DFT results

Sc2S in P63/mmc, (10-10) surface, 8.9 Å film by PBEsol -> specific surface energy 1.38 J m-2
In3Ga2Sb5 in I-4m2, (1 0 0) surface plane, 6.7 Å thick film by LDA (remark: doubtful: it includes the strain energy of another functional's geometry) -> specific surface energy 0.58 J m-2